Formula & Symmetry & Case & Method & Remark & Result \\
\hline
free-standing HfO2 slab (parent phase: tetragonal P42/nmc, orientation: (101), cation layers: 6) & - & indexed on a 3.6 × 3.6 × 5.2 Å cell, bare, doped with 1 N for O and 1 F for O per 45 Å² cell, dopants in the middle layers & LDA on r2SCAN+rVV10 geometries & not checked against measurements; the doped film is only metastable & solution energy (taking up HF and NH3 and giving off H2O) 1.976 eV per N; magnitude of the change on doping in the vacuum-level step 0.09 eV \\
bare Mo(110) & - & reaction [CH3O3S]* + MoCl5 → Cl* + [CH3O3S]MoCl4* at a full inhibitor layer of methanesulfonic acid (bound by MeSO3H → CH3SO3* + ½ H2; 5.9 per nm²), 1.54 nm² cell, gas at 10 Pa & transition-state theory on rev-vdW-DF2//r2SCAN+rVV10 & not checked against measurements; each molecule is taken to wait as the bound ion; from a constrained structure, not a true saddle; includes a rearrangement of the surface; the adsorbed precursor is ionized, so this holds only at about one per cell; the top may be a constrained point on the way into the layer; with estimated vibrations & Arrhenius activation energy of the reaction from the adsorbed state (400 °C) 1.40 eV; log10 of the rate constant of the reaction from the adsorbed state in s⁻¹ (400 °C) 1.5; log10 of the forward rate per site in s⁻¹, ignoring the reverse reaction (400 °C) -3.5 \\
surface reaction cyclo[C(CH2CH3)(SiCl3)CHCHCHCH](ads) → EtCp(ads) + SiCl3(ads) on Ni-terminated δ-Ni2Si(100) (b < a < c setting) & - & - & optB88-vdW//rev-vdW-DF2 & the same calculation in rev-vdW-DF2 missed its lab check; only an estimate, as no saddle converged & activation barrier from the adsorbed reactant 1.69 eV; energy of the transition state relative to the gas-phase reactant -0.30 eV \\
HfSiO4 & I41/amd & interstitial H, charge 0, spin 1/2, about C2 symmetry, nucleus: Hf with 8 O at 2.11 to 2.26 Å, 4.14 Å from the atom with the most spin, mean of 2 alike & HSE06 & this charge is never the stable one; the isotropic part lacks core polarization & principal ¹⁷⁷Hf hyperfine value (smallest in size) 11.6 MHz; principal ¹⁷⁷Hf hyperfine value (middle in size) 11.6 MHz; principal ¹⁷⁷Hf hyperfine value (largest in size) 14.7 MHz \\
AlNTi2 & P63/mmc & point defect Mo_Ti & RPBE on r2SCAN geometries & not checked against measurements & solution energy (against bulk Mo and bulk Ti) 1.52 eV \\
the reaction CH3N(C)CH2CN(CH)CH3* → CH3N(C)CH2C* + CH3NCH* on Ni(111) & - & - & r2SCAN+rVV10//rev-vdW-DF2 & not checked against measurements & reaction energy (each species adsorbed separately) -0.68 eV \\
amorphous Ga2O3 & - & O atom (neighbours Ga at 1.82 Å (which has 4 O), Ga at 1.84 Å (4 O), Ga at 2.04 Å (4 O); 2.53 Å from the defect) at an O vacancy holding two H (charge 0; as two H on metals; the missing O was bonded to 3 Ga; nearest metals Ga at 1.8 Å, Ga at 1.8 Å, Ga at 2.5 Å, Ga at 3.1 Å and Ga at 3.5 Å) & r²SCAN & not checked against measurements; a learned potential made the glass; with the core hole its sign may differ & initial-state O 1s binding-energy shift (relative to its element's mean in the defect-free film) -0.64 eV; initial-state O 1s binding-energy shift (relative to the same atom without the defect) -0.76 eV \\
bare TiN(100) slab & - & reaction [C2H2N3]* + MoO2Cl2 → Cl* + [C2H2N3]MoO2Cl* at a full inhibitor layer of 1,2,4-triazole (bound by triazole → C2H2N3* + ½ H2; 5.6 per nm²), less one molecule per cell,, 1.78 nm² cell & optB88-vdW//r2SCAN+rVV10 & not checked against measurements; in the adsorbed product the ligand only bridges to the surface & reaction energy (from the separated reactants to the adsorbed products) -2.22 eV \\